Simulation summary

compound & case & theory & remark & ZPE(gas) − ZPE(crystal) [kJ/mol] \\
\hline
solid Ti(C5H4tBu)(C5H7N2)Cl2 (C5H7N2 has SMILES Cc1cc(C)[n-]n1) & molecular crystal, space group P-1, 2 formula units per primitive cell & rev-vdW-DF2 & this method missed its lab check on differences between like compounds & -4.4 \\
solid W(C9H14N2)(CO)5 (C9H14N2 has SMILES C=CCN1[C-]=[N+](CC=C)CC1) & molecular crystal, space group P21/c, 4 formula units per primitive cell & rev-vdW-DF2 & this method missed its lab check on differences between like compounds & -4.9 \\